the reaction (CH3)2NNH2* → N(CH3)2* + NH2* on Ru(0001) precovered with 1.9 (EtCp) per nm², 1.59 nm² cell by RPBE//rev-vdW-DF2 (remark: the reactant is unbound in this method, so this means little) → activation energy (E$_a$) relative to the adsorbed reactant state 0.45 eV